Simulation summary

the reaction CCHCHCHC* → CHCHCHC* + C* on Ru(10-11) by rev-vdW-DF2 (remark: this method missed its lab check) => activation energy from the adsorbed reactant 1.35 eV
the gas-phase reaction HfF3 → HfF2 + F by CCSD(T)//PBE0-D3(BJ) (remark: not checked against measurements) => DH_298 (bond dissociation enthalpy) 641.5 kJ mol⁻¹
the (212) twin boundary in rutile SnO2 by DFT (r2SCAN) => minimum O-O distance 2.46 Å, O-Sn distance of closest approach 1.97 Å, minimum Sn-Sn distance 2.95 Å
diamond-cubic Ge (Fd-3m), Al on Ge's site next to interstitial O, at the measured lattice, charge -1, atom: Al with 1 O at 1.69 Å and 3 Ge at 2.41 to 2.43 Å, part of the defect by HSE06 ΔSCF on r2SCAN geometries (remark: such values missed their lab check, which had only other elements; one k-point can split like atoms by about 0.3 eV) => Al 2p core-level binding energy shift relative to substitutional Al on the Ge site in charge state -1 -0.15 eV
amorphous Al2O3 with 7.2 OH/nm², reaction CH3S* + H* → MeSH at a full inhibitor layer of methanethiol (bound by MeSH + OH* → CH3S* + H2O; 4.5 per nm²), 1.11 nm² surface unit cell by r2SCAN+rVV10 (remark: an unconfirmed saddle; one patch of a glass that a learned potential made; the slab has a lower form) => Bader charge of the reacting Al atom at the transition state 2.56 e, Bader charge of the reacting O atom at the transition state -1.63 e, Bader charge of the reacting H atom at the transition state 0.27 e, Bader charge of the reacting S atom at the transition state -0.39 e
Be17Zr2 (R-3m), r²SCAN geometry by hybrid DFT (HSE06) => ρλ along the a axis at constant λ 18.7 ×10⁻¹⁶ Ω m², resistivity–mean free path product for transport along c, constant-λ approximation 17.8 ×10⁻¹⁶ Ω m², ρ·λ (constant-MFP model, with ρ taken as 3/Tr σ) 18.4 ×10⁻¹⁶ Ω m²
the gas-phase reaction CH3CHCHN(CH3)CH3 → CH3CHCHNCH3 + CH3 by r2SCAN-D4//PBE0-D3(BJ) => ΔHr(T = 298 K) 236.6 kJ mol⁻¹
clean monoclinic HfO2(-111) surface, band of the skeletal bend at N bonded to two C and two Hf (mixed with the antisymmetric Hf-N stretch of N bonded to two C and two Hf; skeletal bend at Hf bonded to N and six O; the lower in wavenumber of 2 such; one mode per cell) at the reacting site after the step SiMe3(NMe2) → SiMe3* + NMe2*, 1.3 nm² supercell by r2SCAN+rVV10 (remark: not checked against measurements; the product may have lower forms; less sure, as it couples to atoms that were held) => IIR per cell (E ⊥ surface) 5.8 km/mol
amorphous Ga2O3, O atom (bonded to 3 Ga at 1.82 to 1.92 Å), defect-free, quenched sample 1 by LAK on r2SCAN geometries (remark: such values missed their lab check; a learned potential made the glass) => nuclear quadrupole coupling constant C_Q of ¹⁷O 5.03 MHz
gaseous HfCl3(O2CH)⁻, doublet, anion of: trichloro(formato)hafnium by ωB97X-D3(BJ) => smallest angle between Hf–Cl and Hf–O bonds at the same Hf atom 87 deg, ∠(Cl–Hf–O)_max 153 deg, θ_O-Hf-O 57 deg
Si (Fd-3m), ordered alloy formed by replacing 1 out of every 16 Si atoms with Pb, electrically neutral F-43m cell of Si15Pb, shear loading along [11-2] on (111), fully relaxed apart from the imposed shear by DFT (r2SCAN) => length of the most stretched Si–Pb bond at 38.5% shear strain 2.709 Å
β-Si3N4(0001) with 6.0 NH2 and 6.0 NH per nm², etch step ClF3(g) → ClF2 (near the surface, with no covalent bond to it) + F (held as an anion, near the surface but with no covalent bond to it), with none of the surface's bonds parted (the first reaction of ClF3 near the Si-N back bond (to *NH) of (*N)2(*NH)SiF), 1.50 nm² cell by r2SCAN+rVV10 (remark: not checked against measurements) => reactant adsorption energy before reaction (negative means binding) -0.55 eV, product energy with respect to the separated reactants -0.69 eV
graphite(0001), one impact of a neutral 5 eV Ar atom, incident at 45° from the normal, on a line that passes 1.26 Å from C at the top and 0.43 Å from C at the top, slab at 0 K by r2SCAN molecular dynamics (remark: not checked against measurements; one trajectory, not a mean) => final count N_broken of broken slab bonds 0.00
amorphous-phase Hf2Si2O5N2, reaction Hf-O + H2O → Hf-OH + H-O of one molecule with one Hf-O bond, at one 2.11 Å bond picked as typical, with the attacked Hf bonded to 4 O and 2 N, and the leaving O to 1 Si and 2 Hf at angles of 97° and 100° to the bond, at the transition state by r2SCAN+rVV10 (remark: a learned potential made the glass; other bonds change too; the attacked bond doesn't fully break; a higher saddle may lie on the way) => distance between the attacked Hf and the leaving O 2.35 Å, Hf···O separation of the attacked centre and the guest molecule's O 2.28 Å, distance of the transferred hydrogen atom from the molecule's oxygen atom 1.48 Å, O(leaving)–H(transferred) distance 1.04 Å
W-site-doped 2H-WSe2 (P63/mmc) with an atomic ratio Nb/(W + Nb) of 4.17% (6.7×10²⁰ cm⁻³), non-SOC calculation, bulk layered phase, ordered array of charge-neutral dopants, undoped lattice constants from r2SCAN+rVV10 by r2SCAN on r2SCAN+rVV10 geometries (remark: the same calculation in HSE06 missed its lab check) => optical effective mass along c of the undoped host in the rigid-band approximation at the same hole concentration 1.19 mₑ, Drude optical mass transverse to c for the rigid valence bands of the undoped host with the same number of holes 0.754 mₑ
Al3Ta (I4/mmm), Ta vacancy, D022 structure by RPBE + dilute-defect thermodynamics (remark: not checked against measurements) => effective defect formation energy in the stoichiometric compound at low temperature 1.15 eV
CH3O adsorbed on Mo/N-terminated β-Mo2N(001) by optB88-vdW//rev-vdW-DF2 (remark: the same calculation in rev-vdW-DF2 missed its lab check) => formation energy relative to CH4(g), H2O(g) and H2(g) -0.16 eV
the gas-phase reaction Al(OEt)3 + NH3 → Al(NH2)(OEt)2 + EtOH by ωB97M(2)//PBE0-D3(BJ) (remark: not checked against measurements) => 298 K reaction enthalpy 44.2 kJ mol⁻¹
SnO2:P (P42/mnm, 4.17% of the Sn sublattice, [P] = 1.1×10²¹ cm⁻³), periodic neutral impurities, r2SCAN lattice of the undoped host, spin-orbit coupling neglected by TASK on r2SCAN geometries (remark: the same calculation in HSE06 missed its lab check) => calculated bandgap shift of the undoped host with the same number of added electrons and a uniform compensating background -0.021 eV, absorption-edge upshift ΔE (undoped host + jellium, same electron concentration n) 1.390 eV, electron optical mass in the jellium-doped pure host at equal carrier density 0.412 mₑ, bare plasma energy of the jellium-doped host at the same electron density 1.96 eV
gaseous GeMe2(NMe2), name: (dimethylamido)dimethylgermanium by binary-encounter-Bethe (BEB) theory on Hartree-Fock orbitals with an ωB97M-V threshold (remark: not checked against measurements) => peak electron-impact total ionization cross section (TICS) 17.3 Å², energy of the electron-impact ionisation cross-section maximum 71 eV
two-atom system of uncharged P and Fe in free space, screened-to-unscreened ratio of the internuclear potential, for the lowest state found by scalar-relativistic r2SCAN (remark: not checked against measurements) => screening function at an interatomic distance of 1.8 Å -0.000601, screening function at an interatomic distance of 2 Å -0.000915
amorphous In-Ga oxide (In:Ga = 3:1), O atom (of those within 4 Å) whose 1s level changes most at interstitial H (charge -1) by HSE06 ΔSCF on r2SCAN geometries (remark: not checked against measurements; a learned potential made the glass; without the cell's charged background, about 0.2 eV higher per unit of positive charge; some sites aren't minima in HSE06; some sites include a lasting rearrangement of the glass; most sites probably have a lower form) => average O 1s binding energy shift of 16 sites with respect to the O average in the defect-free film -0.40 eV, lowest O 1s core-level shift among 16 sites, relative to the mean O 1s binding energy of the defect-free film -1.00 eV, ΔBE(O 1s) relative to the O mean in the defect-free film (max of 16 sites) 0.32 eV, O 1s core-level shift (CLS) from the mean O 1s binding energy of the defect-free film, averaged over the 5 sites with 2 In and 1 Ga nearest neighbours -0.36 eV, mean O 1s core-level binding-energy shift over the 3 sites bonded to 3 In (relative to the O mean in the defect-free film) -0.81 eV, mean O 1s core-level binding-energy shift over the 4 sites bonded to 4 In (relative to the O mean in the defect-free film) -0.57 eV
conversion of adsorbed MoI4 and adsorbed SiI3 into adsorbed MoI3 and adsorbed SiI4 on Si-terminated tetragonal MoSi2(112) by r2SCAN+rVV10//rev-vdW-DF2 (remark: this method puts whole depositions too far uphill; an adsorbate has partly split) => ΔrE for separately adsorbed species -1.28 eV
In–N bond oxidation in In(OH)2(H2O)-NH2 (InN cluster model) by aqueous Br2, stepwise oxidation mechanism, 3 additional explicit waters, etchant concentration 1 mol/L by LC-ωPBE-D3(BJ)/SMD//B3LYP-D4 (remark: this method missed its lab check; no saddle was found, so a constrained structure stands in for it; includes the metal's uptake of water; the metal may hold too few waters) => first transition-state free energy referenced to the reactants at infinite separation (nitrogen–bromine bond formation, 25 °C) 69.8 kJ mol⁻¹